Computed values

amorphous Si3N4 at surface coverages of 4.3 nm⁻² for NH2 and 4.3 nm⁻² for NH, band of the N-H stretch of weakly hydrogen-bonded NH bonded to two Si (one mode per cell) at the reacting site after the step N-H* + Hf(NMe2)4 → N-Hf(NMe2)3* + HNMe2, 1.2 nm² cell / r2SCAN+rVV10 (remark: such values missed their lab check in r2SCAN+rVV10; one small patch, and a learned potential made the glass; the product may have lower forms; rough for a hydrogen-bonded group) / anharmonic wavenumber (Morse estimate): 3435 cm-1
amorphous indium gallium oxide with an atomic In:Ga ratio of 3:1, In atom (with a share of the trapped electrons; neighbours O at 2.14, 2.19, 2.22 and 2.32 Å; nearest metal In at 2.96 Å; 2.68 Å from the defect) at interstitial H (charge -1; as a hydroxyl; nearest metals Ga at 2.4 Å, In at 2.6 Å, In at 2.7 Å, In at 2.8 Å and In at 2.9 Å) / LAK ΔSCF on r2SCAN geometries (remark: not checked against measurements; a learned potential made the glass; metals trap two of the electrons, and in HSE06 such forms are almost never as stable as charge +1; includes a lasting rearrangement of the glass; without the cell's charged background, about 0.2 eV higher per unit of positive charge) / core-level In 3d binding-energy shift (relative to its element's mean in the defect-free film): -0.28 eV
hydroxylated hexagonal La2O3(0001) with a surface OH concentration of 10.0 × 10¹⁴ cm⁻², C atom (in C9H24N3Zr; bonded to 3 H and N; one of 3 alike) of the adsorbed product of the step O-H* + Zr(NEtMe)4 → O-Zr(NEtMe)3* + HNEtMe, coverage 0.83 per nm² / r2SCAN on r2SCAN+rVV10 geometries (remark: one of several forms of this termination; the surface is metastable, as it has a lower form; the product may have lower forms) / Bader charge of C (ground state): 0.38 e / range of the initial-state C 1s shifts over the like atoms (highest less lowest): 0.16 eV
reaction Ni(tmeda)Cl2* → NiCl2* + tmeda* on Al/Ni-terminated NiAl(110) precovered with 7.3 CH3 per nm², 1.64 nm² cell, tmeda: tetramethylethylenediamine / harmonic transition-state theory on r2SCAN+rVV10//rev-vdW-DF2 (remark: the same calculation in rev-vdW-DF2 missed its lab check on clean surfaces' barriers; any barrier to entering the layer is left out; DFT didn't follow the whole path; may be too fast, as any rise to the separated fragments isn't counted; may be bound too weakly, as this method favours another spin) / log10 of the reaction probability per collision from the gas (300 °C, if the layer doesn't block it): -1.4
three-step thermal ALD cycle (Co(iPr-amd)2 / SiCl4 / H2) depositing CoSi2 on Si-terminated CoSi2(111), doses: 10 Pa for 2 s then 100 Pa for 10 s then 100 Pa for 10 s, with 5 s purges, iPr-amd: N,N'-diisopropylacetamidinate / a mean-field microkinetic model on rev-vdW-DF2 (worse than guessing on published processes) (remark: this model missed its lab check; growth from the precursor alone may be false; the precursor already loosens a ligand as it lands; the model has no sink for the precursor's carbon, so any that stays limits growth; saturation is unsure, as dense layers rebuild the surface; no growth of CoSi2, with solid C favoured; that may be false, as this functional puts deposition too far uphill) / net Co growth per cycle (100 °C): 0.0077 atoms/nm² / net Co growth per cycle (200 °C): 0.058 atoms/nm²
interstitial Rh in amorphous Na2Si2O5, charge 0, mean over cells' lowest sites / DD-PBE0 on r2SCAN geometries (remark: not checked against measurements; a learned potential made the glass) / solution energy (against a free Rh atom): -1.18 eV
amorphous indium gallium oxide with an atomic In:Ga ratio of 2:1, O atom (bonded to 3 In and 1 Ga; 2.57 Å from the defect) at an O vacancy with one H 2.8 Å away (charge -1; as H on metal; the missing O was bonded to 2 In and 2 Ga; the metals nearest to the vacant site are In at 1.8 Å, Ga at 1.9 Å, In at 2.2 Å, Ga at 2.5 Å and Ga at 3.6 Å) / HSE06 on r2SCAN geometries (remark: such values missed their lab check; a learned potential made the glass; metals trap two of the electrons, and in HSE06 such forms are almost never as stable as charge +1; includes a lasting rearrangement of the glass) / quadrupole coupling C_Q of ¹⁷O: -3.19 MHz
m-hafnium(IV) oxide, barium–fluorine defect pair (Ba_Hf–F_O), on the O site with 3 Hf neighbours at a mean 2.08 Å, net spin 1 μB at charge -2 and 0 μB at charge -3 / DD-r2SCAN (remark: it has rearranged away from the named sites; one charge is never the lowest (negative U); the host also self-traps holes; such values missed their lab check) / vertical emission energy if radiative (hole capture at charge -3): 5.18 eV
hexagonal gallium mononitride, boron–zinc defect pair (B_Ga–Zn_Ga), charge -1 / r2SCAN (remark: such values missed their lab check, which had only other elements) / initial-state Ga 2p binding-energy shift from the perfect crystal (one atom 2.6 Å from the defect's centre): -0.36 eV / initial-state Ga 2p binding-energy shift from the perfect crystal (mean over 2 atoms 2.7 Å from the defect's centre, the lower in value of 2 sorts there): -0.41 eV / initial-state Ga 2p binding-energy shift from the perfect crystal (one atom 2.7 Å from the defect's centre, the higher in value of 2 sorts there): -0.36 eV / initial-state Ga 2p binding-energy shift from the perfect crystal (mean over 2 atoms 3.6 Å from the defect's centre): -0.48 eV / initial-state Ga 2p binding-energy shift from the perfect crystal (mean over 3 atoms 4.1 Å from the defect's centre): -0.20 eV / initial-state Ga 2p binding-energy shift from the perfect crystal (one atom 4.2 Å from the defect's centre): -0.49 eV
SiI2N(CH3)2 adsorbed on Si/Ti-terminated C54-TiSi2(131) (axes a < b < c) / r2SCAN+rVV10//rev-vdW-DF2 (remark: the same calculation in rev-vdW-DF2 missed its lab check; an adsorbate has partly split; some starts fell apart, so it may be short-lived) / formation energy (against CH4(g), NH3(g), SiH4(g), HI(g) and H2(g)): -2.47 eV
WC [P-6m2], WC-type structure, in hydrostatic tension / r2SCAN (remark: past the first instability in r2SCAN) / shortest W-C distance (among the unstrained crystal's neighbours, at the highest stress): 2.54 Å / longest W-C distance (among the unstrained crystal's neighbours, at the highest stress): 2.54 Å
rutile (titanium(IV) oxide), palladium on the titanium site, charge -1, spin 1/2, about D2h symmetry, nucleus: O with 2 Ti at 1.88 to 1.97 Å and 1 Pd at 2.02 Å, 2.02 Å from the atom with the most spin, mean of 4 alike / HSE06 / net p spin on the atom (in its PAW sphere): 0.005 electrons
aqueous [Ni(C3H4N2)3(H2O)3]²⁺, octahedral, triplet, ligand bound by 3 ring N, protonated at ring N ×3; ligand, in any protonation state: imidazole / ωB97M-V/SMD//B3LYP-D4 with no outer waters / HOMO energy: -9.179 eV / LUMO energy (may be a diffuse state): 0.551 eV / continuum solvation energy: -692.2 kJ/mol / dipole moment (about the center of mass): 7.09 D
HfZrO4 (hafnium zirconate) [Pc, monoclinic], aluminum–tantalum defect pair (Al_Hf–Ta_Hf), polar orthorhombic phase, Hf and Zr in alternate (001) planes, charge 0, atom: Ta with 7 O at 1.93 to 2.25 Å, part of the defect / PBEsol ΔSCF on r2SCAN geometries (remark: such values missed their lab check, which had only other elements; the frozen core may make Ta's shifts 10 to 20% too large) / core-level Ta 4f binding-energy shift (relative to Ta on Hf's site at charge +1): -0.33 eV
amorphous As2Se3, reaction Se-Se + HF → Se-F + H-Se of one molecule with one Se-Se bond, at one 2.35 Å bond picked for a low transition state, with the attacked Se bonded to 1 Se and 1 As, and the leaving Se to 1 Se and 1 As at an angle of 92° to the bond, in the product / r2SCAN+rVV10 (remark: a learned potential made the glass; the attacked bond doesn't fully break) / distance from the attacked Se to the leaving Se: 2.75 Å / distance from the attacked Se to the molecule's F: 1.90 Å / distance from the molecule's F to the transferred H: 5.03 Å / distance from the leaving Se to the transferred H: 1.48 Å
alpha-quartz GeO2 [P3121], Al on Ge's site next to Y on Ge's site, charge -1, spin 1/2, about C1 symmetry, nucleus: O with 1 Ge at 1.71 Å and 1 Al at 1.72 Å, 2.62 Å from the atom with the most spin / DD-PBE0 on HSE06 geometries / isotropic ¹⁷O hyperfine coupling a: -9.71 MHz / axial ¹⁷O hyperfine coupling b (A∥ = a + 2b): -8.37 MHz / quadrupole coupling eQVzz/h of ¹⁷O: -5.72 MHz / net spin on the atom (in its Voronoi cell): 0.044 electrons
bare (111)-oriented gold surface, ordered monolayer of the phosphonic acid C12H24F3O3P (R-PO(OH)2 → RPO3H* + ½ H2, R = 12,12,12-trifluorododecyl), 3.43 molecules per nm², 1 per cell / rev-vdW-DF2 (remark: this kind of calculation missed its lab check; such changes were mostly too negative; without the herringbone reconstruction) / change in work function on coating: -0.07 eV
Si–O bond-breaking reaction between the F⁻ ion and Si(OH)2F-OH under aqueous conditions, 3 further explicit waters, etchant at 1 mol/L, associative path / PBE0-D3(BJ)/SMD//B3LYP-D4 (remark: this method missed its lab check) / log10 of the Eyring rate per bond in s⁻¹ (25 °C, 1 mol/L of etchant): -0.3
hydrogenated amorphous silicon carbide (SiC:H) with 42% H (modelled as Si40C44H60), reaction Si-H + CH3OH → Si-OCH3 + H2 of one molecule with one Si-H bond, at one 1.48 Å bond picked as typical, with the attacked Si bonded to 1 H, 1 C and 2 Si, and the leaving H to 1 Si / PBE0-D3(BJ) on r2SCAN+rVV10 geometries (remark: not checked against measurements; the glass is a bond-switching model) / energy of the molecule beside the bond before it reacts (relative to the free gas and the empty glass): 0.06 eV
(110) surface of CuBr, reaction Cu* + Br* + NH3(g) → Cu vacancy + CuBr(NH3)(g) at a top Cu atom (originally bonded to 3 Br), 1.78 nm² cell / rev-vdW-DF2//r2SCAN+rVV10 (remark: not checked against measurements; the whole slab distorted, so it may not be the real surface) / overall reaction energy per atom removed: 0.64 eV
interstitial H near the a-La2O3/a-HfO2 interface, 1.2 Å into the amorphous La2O3 from interface 1, bonded to 1 O at charge +1, bonded to 3 La at charge -1 / HSE06 (remark: one site in one model; the H stays a proton, with its electrons on the stack's own atoms; this method missed its lab check) / isotropic La-139 hyperfine coupling of the atom with the most spin (charge state 0): 203.9 MHz
non-crystalline In–Ga–Zn oxide with [In]:[Ga]:[Zn] = 1:3:6, Ga atom (with a share of the trapped electrons; neighbours O at 1.92, 1.93 and 1.94 Å; nearest metal Zn at 2.41 Å; 3.89 Å from the defect) at an O vacancy holding one H (charge -1; as H on metal; the missing O was bonded to 1 Ga and 3 Zn; nearest metals Ga at 1.8 Å, Zn at 2.0 Å, Zn at 2.0 Å, Zn at 2.6 Å and In at 3.3 Å) / LAK on r2SCAN geometries (remark: such values missed their lab check; a learned potential made the glass; it may ionize in a larger cell; metals trap two of the electrons, and in HSE06 such forms are almost never as stable as charge +1; the sign means little, as η is near 1) / quadrupole coupling C_Q of ⁷¹Ga: -20.3 MHz / field-gradient asymmetry η: 0.81
amorphous indium gallium oxide with an atomic In:Ga ratio of 1:5, O atom (bonded to 3 Ga; 3.32 Å from the defect) at an O vacancy (charge 0; the missing O was bonded to 2 In and 2 Ga; nearest metals Ga at 1.0 Å, Ga at 2.2 Å, In at 2.2 Å, In at 2.8 Å and Ga at 3.2 Å) / r2SCAN (remark: not checked against measurements; a learned potential made the glass; with the core hole its sign may differ) / initial-state O 1s binding-energy shift (relative to its element's mean in the defect-free film): 0.10 eV / initial-state O 1s binding-energy shift (relative to the same atom without the defect): -0.34 eV
dissociation of adsorbed CCHCHCHCO into adsorbed CCHCHCHC and O on Pt(111) / rev-vdW-DF2 / C-O distance in the transition state (breaking bond): 1.90 Å / magnitude of the transition state's imaginary frequency (rigid slab): 473 cm-1 / net Bader charge on the adsorbate in the transition state: -0.73 e / zero-point correction to the forward barrier: -0.06 eV
adsorbate-free RuO2(110), etch step *Ru + *OH + HF(g) → *Ru-F + H2O(g) (HF turning OH into H2O; once the site has reacted with 1 HF), 1.18 nm² cell / rev-vdW-DF2//r2SCAN+rVV10 (remark: not checked against measurements; its electronic state is in doubt; r2SCAN+rVV10's magnetism here may be an artefact) / adsorption energy before reaction (negative if bound): -1.00 eV / reaction energy (from the separated reactants to the separated products): 1.23 eV / reaction energy (from the separated reactants to the separated products, at the best site found): 0.29 eV / reaction energy (from the separated reactants to the adsorbed products, before desorption): -0.98 eV
H-terminated Si(110) except at the reaction site, reaction BH3(g) → BH2* + H* (dissociative adsorption) at two top atoms that face each other across a trough (bare Si and bare Si), 1.25 nm² cell / r2SCAN+rVV10 (remark: this method missed its lab check on barriers; no saddle was found) / activation barrier (from the start of the path): 0.00 eV
(101) surface of α-cristobalite SiO2 with 4.9 Q³ silanols per nm², reaction O-SiH3* + Me2NNH2 → O-SiH2(NHNMe2)* + H2 (co-reactant's ligand exchange; following O-H* + SiH3(NiPr2) → O-SiH3* + HNiPr2; the grafted Si is bonded to one O of the surface), 1.63 nm² cell / HSE06-D3(BJ)//r2SCAN+rVV10 (remark: r2SCAN+rVV10 missed its lab check on barriers) / activation barrier (from the adsorbed state): 1.49 eV / transition-state energy (relative to the separated reactants): 0.55 eV / reverse barrier (from the adsorbed products): 1.47 eV
wurtzite aluminium nitride, carbon–zinc defect pair (C_N–Zn_Al), charge -1, spin 1/2, about C3v symmetry, nucleus: Zn with 3 N at 2.00 Å and 1 C at 2.12 Å, part of the defect, 2.12 Å from the atom with the most spin / r2SCAN on HSE06 geometries / quadrupole coupling eQVzz/h of ⁶⁷Zn: 30.6 MHz / net spin on the atom (in its Voronoi cell): 0.110 electrons
H interstitial in amorphous In-Mg-Zn-O (In:Mg:Zn = 3:1:2), Fermi level at the conduction band minimum, against ½H2 / HSE06 (remark: a learned potential made the glass; not checked against measurements; some of its traps are shallow in r2SCAN, and may ionise in a larger cell) / standard deviation over sites of the formation energy (charge -1): 0.42 eV
one Se atom on free-standing monolayer h-BN, Stone–Wales defected, the relaxed defect's two sides differ, and one is called the upper / transition-state theory on r2SCAN+rVV10 (remark: not checked against measurements; bonds of the sheet break open; new bonds form within the sheet; a lower site may be missing; the atom heals the defect; the atom probably desorbs more easily than it passes; rough, by a factor of ten or more; no tunnelling) / log10 of the rate of crossing the barrier through the sheet in s⁻¹ (from where it lands from above, 25 °C): -44.7 / log10 of the prefactor for crossing the barrier through the sheet in s⁻¹ (from where it lands from above, 25 °C): 11.9 / log10 of the rate of crossing the barrier through the sheet in s⁻¹ (from where it lands from above, 400 °C): -13.1 / log10 of the prefactor for crossing the barrier through the sheet in s⁻¹ (from where it lands from above, 400 °C): 12.0
H-terminated InN(0001) apart from the reaction site, reaction OH* + H* → H2O(g) (recombinative desorption) at two neighbouring top atoms (In-OH and In-H), H on three top atoms in four, 1.30 nm² cell / HSE06-D3(BJ)//r2SCAN+rVV10 (remark: not checked against measurements; the surface rearranged as it relaxed) / reaction energy (to the separated products): 1.37 eV
polar o-ZrO2 with 6.25% of the cations replaced by La and 1.56% of the O sites left vacant as compensation, (001) film at 0% biaxial strain, one quasi-random Zr30La2O63 cell, uniform polarization reversal with the polar and spacer layers swapping roles / r2SCAN (remark: the same calculation in r2SCAN+rVV10 missed its lab check; real films switch at far lower fields) / intrinsic coercive field from the path's steepest slope (forward): 7.5 MV/cm / intrinsic coercive field from the path's steepest slope (backward): 3.6 MV/cm